Simulation summary

Zn2CdHgS3Se (Pm), +2.4% biaxial strain in the (001) plane, other dimensions held / GGA-PBEsol / strain-induced change in total energy 11.40 meV/atom / average in-plane normal stress (+ tensile, − compressive) 3.188 GPa